{"compound": "Sc₅MgZn₆", "space_group": "Immm, orthorhombic", "method": "DFT-r2SCAN", "ħΩ_p [eV]": 3.5, "rms electron speed at EF [×10⁶ m/s]": 0.38, "logarithmic average phonon frequency ω_log [meV]": 15, "Allen–Dynes root-mean-square phonon frequency ω2 [meV]": 19, "λ⟨(ħω)²⟩ [meV²]": 110, "phonon energy at which the cumulative electron-phonon coupling λ(ω) reaches half its total [meV]": 14}
{"compound": "B19 MoIr", "space_group": "Pmma, orthorhombic", "method": "DFT-r2SCAN", "Drude plasma frequency in the a direction [eV]": 7.1, "ħω_p,b [eV]": 7.3, "c-axis plasma frequency [eV]": 6.6}
{"compound": "Ba₄PtGa₃", "space_group": "Pmm2, orthorhombic", "method": "DFT-r2SCAN", "ħΩ_p [eV]": 2.4, "rms electron speed at EF [×10⁶ m/s]": 0.28, "logarithmic average phonon frequency ω_log [meV]": 6.3, "Allen–Dynes root-mean-square phonon frequency ω2 [meV]": 8.4, "λ⟨(ħω)²⟩ [meV²]": 78, "phonon energy at which the cumulative electron-phonon coupling λ(ω) reaches half its total [meV]": 6.1}
{"compound": "HfCuGe", "space_group": "I4/mmm, tetragonal", "method": "DFT-r2SCAN", "ħΩ_p [eV]": 4.4, "rms electron speed at EF [×10⁶ m/s]": 0.70, "electronic density of states N(EF) for both spin directions [per eV per atom]": 0.24, "electron-phonon interaction constant λel-ph": 0.18, "transport electron-phonon coupling constant": 0.20, "phonon energy ħω where cumulative λtr(ω) reaches λtr/2 [meV]": 15}